DFT results

* gaseous TaF4(NHMe)⁻, doublet, anion of: tetrafluoro(methylamido)tantalum: ωB97X-D3(BJ) largest F–Ta–N bond angle 112 deg
* gaseous TaF5(NCMe), name: (acetonitrile)pentafluorotantalum: ωB97X-D3(BJ) largest F–Ta–N bond angle 180 deg
* gaseous TaF4(NCO)⁻, doublet, anion of: tetrafluoro(isocyanato)tantalum: ωB97X-D3(BJ) largest F–Ta–N bond angle 124 deg
* gaseous TaF3(NH2)⁻, singlet, anion of: amidotrifluorotantalum: ωB97X-D3(BJ) largest F–Ta–N bond angle 180 deg
* gaseous TaF4(NHtBu), name: (tert-butylamido)tetrafluorotantalum: ωB97X-D3(BJ) largest F–Ta–N bond angle 116 deg